Q: What does HSE give for V_O + S near the interface of a-SiO2 on a-InGaZnO4 (1.3 Å into the amorphous InGaZnO4 from interface 1) (remark: one site in one model; a metastable level; includes a wider rearrangement of the stack; this method missed its lab check)?
A: The +3/+2 trap level above the valence band edge of amorphous InGaZnO4 is 1.20 eV and the +1/0 trap level above the valence band edge of amorphous InGaZnO4 is 1.06 eV.

Q: What does HSE give for substitutional nitrogen (N_O) near the interface in an amorphous Al2O3-on-InGaZnO4 stack, both layers amorphous (2.5 Å into the amorphous InGaZnO4 from interface 1) (remark: one site in one model; the glass itself may hold the carrier; a nearby site is lower; a lower state of another sort isn't counted; includes a wider rearrangement of the stack; this method missed its lab check)?
A: The +2/+1 trap level above the valence band edge of amorphous InGaZnO4 is 1.85 eV.

Q: What does TASK give for near-interface oxygen vacancy in a-HfO2/a-InGaZnO4 (1.4 Å into the amorphous InGaZnO4 from interface 1, at a site bonded to 1 Ga + 2 Zn) (remark: one site in one model; one charge is only metastable; the glass itself may hold the carrier; includes a wider rearrangement of the stack; the carrier is trapped on other atoms nearby; not converged with the cell's size; a lower structure may be missing; the same calculation in HSE06 missed its lab check)?
A: The +2/+1 trap level above the valence band edge of amorphous InGaZnO4 is 2.75 eV.